Task: estimate the r2SCAN+rVV10 result for Pd(111)/HfSiO4(101) (remark: this method failed a lab check: a work of adhesion's change between two substrates).
Answer: work of separation 1.29 J/m², work of adhesion (at most twice the metal's surface energy) 1.29 J/m² and contact angle 108 degrees